[HSE06] free-standing 2H-WS2 monolayer with an adsorbed Zn atom (remark: a charge is only barely stable): preferred charge state when the Fermi level lies at the middle of the band gap = 0.00 e, q_max (stable charge states) = 1 e, most negative stable charge state = 0.00 e
[transition-state theory on RPBE//r2SCAN+rVV10] amorphous HfO2 with a surface OH density of 6.7 nm⁻², reaction O-TiCl3* + H2O → O-TiCl2(OH)* + HCl (co-reactant's ligand exchange; following O-H* + TiCl4 → O-TiCl3* + HCl; the grafted Ti is bonded to one O and one OH of the surface), slab area 1.19 nm² per cell (remark: r2SCAN+rVV10 missed its lab check on barriers; one patch of a glass that a learned potential made): base-10 logarithm of the forward reaction rate (s⁻¹ per vacant site) for the gaseous reactant at 1 Torr and 100 °C = -1.6, base-10 logarithm of the forward reaction rate (s⁻¹ per vacant site) for the gaseous reactant at 1 Torr and 200 °C = -0.8, base-10 logarithm of the forward reaction rate (s⁻¹ per vacant site) for the gaseous reactant at 1 Torr and 300 °C = -0.3, base-10 logarithm of the forward reaction rate (s⁻¹ per vacant site) for the gaseous reactant at 1 Torr and 400 °C = 0.1, log10 k for the surface reaction of the adsorbed reactant (k in s⁻¹, 100 °C) = 6.9
[r²SCAN] amorphous Ga2O3 (a-Ga2O3), O atom (bonded to 3 Ga; 2.82 Å from the defect) at interstitial H (charge -1; as a hydroxyl; nearest metals Ga at 2.4 Å, Ga at 2.5 Å, Ga at 2.6 Å, Ga at 2.6 Å and Ga at 2.9 Å) (remark: not checked against measurements; a learned potential made the glass; metals trap two of the electrons; includes a lasting rearrangement of the glass; without the cell's charged background, about 0.2 eV higher per unit of positive charge; with the core hole its sign may differ): O 1s BE shift (initial state only) vs. mean O BE of the defect-free film = 0.25 eV, initial-state O 1s core-level binding energy shift relative to the same atom in the defect-free structure = 0.47 eV
[r²SCAN] O-substituted N dangling bond (two Si and one Ga back-bond) near the interface of Si3N4 grown on the polar faces of GaN, GaN(0001)/a-Si3N4, Ga face, interface 1, distance 1.1 Å into a-Si3N4 (remark: one site in one model; shallow levels aren't counted): stable charge from the valence band maximum to the conduction band minimum of GaN = 0.00 e
[HSE06-D3(BJ) on r2SCAN+rVV10 geometries] parallel CdI2-type ZnCl2-on-PtS2 bilayer in AbC BcA registry, stacking listed bottom to top, anions in uppercase, layers strained to a common in-plane lattice constant (remark: not checked against measurements): Δφ (electrostatic potential in vacuum, above minus below) = 101.6 mV
[r²SCAN] cubic GaP, Sc substituting for Ga (Sc(Ga)), charge 0, atom: P with 3 Ga at 2.35 Å and 1 Sc at 2.51 Å, 2.5 Å from the defect: ground-state Bader charge of P = -1.03 e, P Bader charge variation ΔQ with respect to the perfect lattice = -0.23 e
[RPBE//rev-vdW-DF2] the reaction MoOCl3* → MoOCl2* + Cl* on Mo(321) (remark: it probably has a faster way to split; no saddle, as the path falls straight to the products): ΔE_max of the proposed path vs. adsorbed reactant = 0.12 eV
[rev-vdW-DF2//r2SCAN+rVV10] CdF2 (bulk) (space group Fm-3m), etch reaction CdF2(s) + HBr(g) → CdFBr(g) + HF(g) (remark: only r2SCAN+rVV10 has a lab check's verdict): overall energy of reaction per atom etched = 1.50 eV